Within r²SCAN, Al5CoMn4(110) (space group No. 123) (d_slab = 5.8 Å) is found to have a work function of 4.66 eV.
Co3Ti2Y(110) (space group No. 123) (d_slab = 8.4 Å) was studied in r2SCAN+rVV10, where its work function equals 3.78 eV.